Within r2SCAN, ordered Sn<sub>0.25</sub>Si<sub>0.75</sub> (C2) is found to have a formation energy of 0.1 eV/atom.